{"compound": "Ga₂Ba₃GeSi", "space_group": "Imm2", "method": "DFT (r2SCAN)", "plasma frequency ω_p [eV]": 2.17, "√⟨v_F²⟩ [×10⁵ m/s]": 4.07, "ρλ [×10⁻¹⁶ Ω m²]": 43.7, "minimum unscreened plasma frequency [eV]": 0.73, "ω_p,max [eV]": 3.03, "ρ_0λ along the best axis [×10⁻¹⁶ Ω m²]": 23.7}
{"compound": "Cu₃PF₁₂", "space_group": "Im-3m", "method": "DFT (r2SCAN)", "plasma frequency ω_p [eV]": 0.85, "√⟨v_F²⟩ [×10⁵ m/s]": 0.77, "ρλ [×10⁻¹⁶ Ω m²]": 54.1}